When the reaction Si(OH)(OtBu)3 → C12H27O4Si* + H* (by O-H scission; Si(OH)(OtBu)3 = tris(tert-butoxy)(hydroxy)silane) at a full inhibitor layer of butanethiol (bound by BuSH → C4H9S* + ½ H2; 5.7 per nm²) on Ru(0001) (clean surface) (supercell area 1.57 nm², p<sub>gas</sub> = 10 Pa) is calculated with transition-state theory on optB88-vdW//r2SCAN+rVV10 (remark: not checked against measurements; a surface atom is drawn up, over an unknown barrier; from a constrained structure, not a true saddle; with estimated vibrations), the Arrhenius activation energy of the reaction from the adsorbed state (250 °C) is 6.89 eV, the log10 of the rate constant of the reaction from the adsorbed state in s⁻¹ (250 °C) is -52.8 and the log10 of the reaction probability per collision (250 °C) is -64.2.
When the reaction Ru(tmm)(CO)3 → C7H5O3Ru* + H* (by C-H scission, and then H2O leaves to the gas; Ru(tmm)(CO)3 = tricarbonyl(trimethylenemethane)ruthenium) at a full inhibitor layer of ethanol (bound by EtOH + OH* → C2H5O* + H2O; 5.7 per nm²), less one molecule per cell, on wurtzite CoO(0001) with 5.7 bridging OH per nm² (a model of cobalt's native oxide) (1.40 nm² cell, gas at 10 Pa) is calculated with transition-state theory on rev-vdW-DF2//r2SCAN+rVV10 (remark: not checked against measurements; from a constrained structure, not a true saddle; other bonds change too; the inhibitors move aside, over an unknown barrier; this method nearly closes the oxide's gap; with estimated vibrations), the log10 of the net rate per site in s⁻¹, ignoring competing reactions (150 °C) is -23.6, the log10 of the net rate per site in s⁻¹, ignoring competing reactions (250 °C) is -18.7 and the log10 of the net rate per site in s⁻¹, ignoring competing reactions (350 °C) is -15.5.
When dicarbonyl(methylcyclopentadienyl)(nitrosyl)molybdenum adsorbed on a full inhibitor layer of (dimethylamino)trimethylsilane (bound by SiMe3(NMe2) + H* → SiC3H9* + C2H7N; 2.8 per nm²), less one molecule per cell, on amorphous SiO2 with 4.1 OH per nm² (1.45 nm² cell) is calculated with HSE06-D3(BJ)//r2SCAN+rVV10 (remark: not checked against measurements; one patch of a glass that a learned potential made; the slab has a lower form), the molecular adsorption energy (negative if bound) is -0.80 eV.
When the reaction O-[C6H12BO2]* + MoO2Cl2 → O-MoOCl2(O[C6H12BO2])* at a full inhibitor layer of pinacolborane (bound by HBpin + H* → BC6H12O2* + H2; 2.7 per nm²), less one molecule per cell, on amorphous Al2O3 with 7.2 OH per nm² (1.11 nm² cell, gas at 10 Pa) is calculated with transition-state theory on optB88-vdW//r2SCAN+rVV10 (remark: not checked against measurements; one patch of a glass that a learned potential made; the slab has a lower form; with estimated vibrations), the log10 of the rate constant of the reaction from the adsorbed state in s⁻¹ (400 °C) is -2.2.